r2SCAN+rVV10 gives a (110) slab of orthorhombic Cs3KNa2Y2(O2)F10 (Immm) a surface energy σ of 0.44 J/m2.

DFT (r2SCAN) predicts that cubic NaH (F-43m) has a magnetization M of 0.00 μB/atom.